| compound | method | remark | valence band lineup (film measured from the substrate) [eV] | conduction band lineup (film measured from the substrate) [eV] |
|---|---|---|---|---|
| TiS<sub>2</sub> (0001) [P-3m1] covered by MgGeAs<sub>2</sub> (001) [I-42d] | r2SCAN+rVV10 with HSE06 band edges | - | -0.81 | 0.09 |
| AlAs (111)B [F-43m] covered by AlP (111)A [F-43m], lattice match 4 | r2SCAN+rVV10 with dielectric-dependent hybrid r2SCAN band edges | not checked against measurements | -0.71 | -0.40 |
| CdSe (110) [F-43m] covered by AgInSe<sub>2</sub> (110) [I-42d] | r2SCAN+rVV10 | not checked against measurements | 0.44 | -0.13 |
| I-42d MgGeP2(100) on P63mc InN(10-10) | r2SCAN+rVV10 with HSE06 band edges | - | 0.89 | 2.30 |
| AlInAs<sub>2</sub> (112) [P-4m2] [zincblende (110)] covered by CdGeAs<sub>2</sub> (110) [I-42d], lattice match 3 | r2SCAN+rVV10 with HSE06 band edges | not checked against measurements | 0.25 | -0.70 |
| AgInSe<sub>2</sub> (110) [I-42d] covered by CuI (110) [F-43m] | r2SCAN+rVV10 with HSE06 band edges | not checked against measurements | 0.30 | 1.97 |
| R-3c LaAlO3(11-20) on P63mc MgTe(11-20) | r2SCAN+rVV10 with HSE06 band edges | - | -1.79 | 0.34 |
| SrAgP (10-12) [P6<sub>3</sub>/mmc] covered by CaAl<sub>4</sub>O<sub>7</sub> (100) [C2/c] | r2SCAN+rVV10 with HSE06 band edges | - | -4.53 | 0.40 |
| K<sub>2</sub>S (111) [Fm-3m] covered by CuPN<sub>2</sub> (100) [I-42d] | r2SCAN+rVV10 with HSE06 band edges | - | 0.60 | 0.53 |
| PbZrO<sub>3</sub> (001) [Pbam] covered by BaTiO<sub>3</sub> (100) [P4mm] | r2SCAN+rVV10 with HSE06 band edges | - | -0.50 | -0.75 |
| Cu<sub>2</sub>CdSnTe<sub>4</sub> (101) [I-42m] covered by YTaO<sub>4</sub> (001) [P2/c] | r2SCAN+rVV10 with HSE06 band edges | - | -3.73 | 1.39 |
| Ag<sub>2</sub>BaGeS<sub>4</sub> (001) [I-42m] covered by CdTe (110) [F-43m] | r2SCAN+rVV10 with HSE06 band edges | - | 0.01 | -0.33 |